First-principles data

Ru(0001) with 6.0 Cl per nm² on its terrace, etch step *RuCl + *Cl → RuCl2(g) (the Ru is an adatom, and takes Cl from the terrace), 1.01 nm² cell by r²SCAN+rVV10 (remark: the open-shell product is less sure) -> zero-point correction to the reaction energy (to the separated products) -0.04 eV
otherwise clean Si(001) surface in its 2×1 reconstruction under −3.0% in-plane strain, reaction SiH2* → SiH* + H* (decomposition of an adsorbed fragment; the group's H moves to a surface Si atom that is bonded to its site) bridging neighbouring atoms of two dimers in one row (Si and Si), 2.22 nm² cell by r²SCAN+rVV10 (remark: a state with two lone dangling bonds may have a lower, spin-polarized form; its electronic state is in doubt) -> zero-point correction to the reaction energy -0.03 eV
Mo(110) with 3.6×10¹⁴ F/cm² on its terrace, etch step *MoOF3 + *F → MoOF4(g) (the Mo is an adatom, and takes F from the terrace), 1.12 nm² cell by r²SCAN+rVV10 (remark: other bonds change too) -> zero-point correction to the reaction energy (to the separated products) 0.03 eV
bilayer-stepped 4H-SiC(0001), otherwise H-saturated, reaction CH3* + H* → CH4(g) (recombinative desorption) at an atom of a step's edge and the lower terrace's nearest (C-CH3 and Si-H), 2.62 nm² cell by r²SCAN+rVV10 (remark: a state with two lone dangling bonds may have a lower, spin-polarized form) -> zero-point correction to the reaction energy (to the separated products) -0.11 eV
bare β-Si3N4(10-10) slab, etch step Br2(g) → Br (on 1 N) + Br (on 1 Si), with the surface's N-Si parted (Br2 breaking its Br-Br bond), 1.32 nm² cell by r²SCAN+rVV10 -> zero-point correction to the reaction energy (from the separated reactants to the product) 0.03 eV
α-cristobalite SiO2(101) with 4.9 single Si-OH groups per nm², reaction O-SiH2(NEt2)* + H → O-SiH2* + HNEt2 (ligand's removal by a hydrogen atom; following O-H* + SiH2(NEt2)2 → O-SiH2(NEt2)* + HNEt2; the grafted Si is bonded to one O of the surface), 1.63 nm² cell by r²SCAN+rVV10 -> zero-point correction to the reaction energy (from the separated reactants to the separated products) 0.17 eV
clean Si(001) 2×1, reaction BH3(g) → BH2* + H* (dissociative adsorption; BH2 goes to the As atom and H to the Si atom) at the two atoms of one dimer (bare Si and bare As), 2.36 nm² cell by r²SCAN+rVV10 (remark: other bonds change too) -> zero-point correction to the reaction energy (from the separated reactants to the product) 0.07 eV
Rh(111) with 4.0×10¹⁴ Cl/cm² on its terrace, etch step *RhCl + *Cl → RhCl2(g) (the Rh is an adatom, and takes Cl from the terrace), 0.99 nm² cell by r²SCAN+rVV10 (remark: r2SCAN+rVV10's magnetism here may be an artefact; the open-shell product is less sure) -> zero-point correction to the reaction energy (to the separated products) -0.03 eV
hydroxylated monoclinic HfO2(-111), with 2.3 terminal OH and 2.3 bridging OH per nm², etch step HF(g) → F (on 1 Hf) + H (on 1 O) (HF splitting its H-F bond, starting over Hf and O), 1.31 nm² cell by r²SCAN+rVV10 -> zero-point correction to the reaction energy (from the separated reactants to the product) 0.13 eV
Si0.5Ge0.5(100) 2×1 with a single H bonded to each dimer atom, etch step (*Si)2(*SiH)GeH + H(g) → (*Si)(*SiH)GeH2 + *Si• (H• breaking the Ge-Si back bond, from the Ge side), at a site where one Ge atom starts bonded to H at 1.54, Si at 2.40, Si at 2.41, Si at 2.44 Å, 1.22 nm² cell by r²SCAN+rVV10 (remark: one random arrangement of the alloy) -> zero-point correction to the reaction energy (from the separated reactants to the product) 0.18 eV
BPSG (Si28B6P4O75 model, Si:B:P = 14:3:2), reaction B-O + H2 → B-H + H-O of one molecule with one B-O bond, at one 1.36 Å bond picked for a low product, with the attacked B bonded to 3 O, and the leaving O to 1 B and 1 Si at an angle of 149° to the bond by r²SCAN+rVV10 (remark: the glass is a bond-switching model; other bonds change too) -> zero-point correction to the reaction energy (from the free gas and the empty glass) 0.25 eV
non-crystalline MgSiO3, reaction Mg-O + HF → Mg-F + H-O of one molecule with one Mg-O bond, at one 2.03 Å bond picked as typical, with the attacked Mg bonded to 5 O, and the leaving O to 1 Si and 2 Mg at angles of 121° and 124° to the bond by r²SCAN+rVV10 (remark: a learned potential made the glass; other bonds change too; the molecule falls apart with no barrier; the attacked bond doesn't fully break) -> zero-point correction to the reaction energy (from the free gas and the empty glass) 0.12 eV
W(110) with 3.5×10¹⁴ F/cm² on its terrace, etch step *WO2 + *F → WO2F(g) (the W is an adatom, and takes F from the terrace), 1.13 nm² cell by r²SCAN+rVV10 (remark: the open-shell product is less sure) -> zero-point correction to the reaction energy (to the separated products) -0.03 eV
non-crystalline Al2O3, reaction Al-O + HF → Al-F + H-O of one molecule with one Al-O bond, at one 1.68 Å bond picked for a low product, with the attacked Al bonded to 4 O, and the leaving O to 2 Al at an angle of 125° to the bond by r²SCAN+rVV10 (remark: a learned potential made the glass; other bonds change too; the molecule falls apart with no barrier; the attacked bond doesn't fully break) -> zero-point correction to the reaction energy (from the free gas and the empty glass) 0.12 eV
amorphous Si2N2O, reaction Si-O + H2O → Si-OH + H-O of one molecule with one Si-O bond, at one 1.61 Å bond picked as typical, with the attacked Si bonded to 3 O and 1 N, and the leaving O to 2 Si at an angle of 122° to the bond by r²SCAN+rVV10 (remark: a learned potential made the glass; other bonds change too; the attacked bond doesn't fully break) -> zero-point correction to the reaction energy (from the free gas and the empty glass) 0.11 eV
amorphous Hf2Si2O5N2, reaction Si-O + HF → Si-F + H-O of one molecule with one Si-O bond, at one 1.62 Å bond picked for a low transition state, with the attacked Si bonded to 3 O and 1 N, and the leaving O to 2 Si at an angle of 132° to the bond by r²SCAN+rVV10 (remark: a learned potential made the glass; other bonds change too; the molecule splits at another bond first; the attacked bond doesn't fully break) -> zero-point correction to the reaction energy (from the free gas and the empty glass) 0.10 eV
HfF4(100) with an extra HfF4 formula unit, ligand transfer F* + Hhfac → hfac* + HF, which hands hfac to the added Hf atom (originally bonded to 6 F), 1.52 nm² cell by r²SCAN+rVV10 (remark: the product has a lower form) -> zero-point correction to the reaction energy (from the separated reactants to the separated products) -0.10 eV
amorphous Si52N56H16 (a model of Si-rich SiN:H at 13 at.% H concentration), reaction Si-N + NH3 → Si-NH2 + H-N of one molecule with one Si-N bond, at one 1.75 Å bond picked as typical, with the attacked Si bonded to 4 N, and the leaving N to 3 Si at angles of 118° and 127° to the bond by r²SCAN+rVV10 (remark: the glass is a bond-switching model; the attacked bond doesn't fully break) -> zero-point correction to the reaction energy (from the free gas and the empty glass) 0.13 eV
GaN(0001) with 75% of the surface Ga atoms terminated by OH and 25% by H2O, etch step *Ga + *OH + HCl(g) → *Ga-Cl + H2O(g) (HCl turning OH into H2O), 1.05 nm² cell by r²SCAN+rVV10 (remark: other bonds change too; the polar slab has an unscreened field; the surface is metastable, as it has a lower form) -> zero-point correction to the reaction energy (from the separated reactants to the separated products) 0.05 eV
adsorbate-free, TiO2-terminated (001) slab of tetragonal SrTiO3, etch step F2(g) → F (on 1 O and 1 Ti) + F (on 1 Ti) (F2 breaking its F-F bond), 1.21 nm² cell by r²SCAN+rVV10 -> zero-point correction to the reaction energy (from the separated reactants to the product) 0.06 eV
RuAl(110) with 4.0 Br per nm² on its terrace, etch step *AlBr + *Br → AlBr2(g) (the Al is an adatom, and takes Br from the terrace), 1.00 nm² cell by r²SCAN+rVV10 (remark: other bonds change too; r2SCAN+rVV10's magnetism here may be an artefact; the open-shell product is less sure) -> zero-point correction to the reaction energy (to the separated products) -0.05 eV
non-crystalline TiO2, reaction Ti-O + HF → Ti-F + H-O of one molecule with one Ti-O bond, at one 1.92 Å bond picked as typical, with the attacked Ti bonded to 6 O, and the leaving O to 3 Ti at angles of 97° and 155° to the bond by r²SCAN+rVV10 (remark: a learned potential made the glass; the molecule splits at another bond first; the attacked bond doesn't fully break) -> zero-point correction to the reaction energy (from the free gas and the empty glass) 0.13 eV
Pt(111) with 0.9 Cl per nm² on its terrace, etch step *Pt + *Cl → PtCl(g) (the Pt is an adatom, and takes Cl from the terrace), 1.07 nm² cell by r²SCAN+rVV10 (remark: its electronic state is in doubt; the open-shell product is less sure) -> zero-point correction to the reaction energy (to the separated products) -0.03 eV
Re(0001) with 5.7×10¹⁴ Cl/cm² on its terrace, etch step *ReCl2 + *Cl → ReCl3(g) (the Re is an adatom, and takes Cl from the terrace), 1.05 nm² cell by r²SCAN+rVV10 (remark: the open-shell product is less sure) -> zero-point correction to the reaction energy (to the separated products) -0.04 eV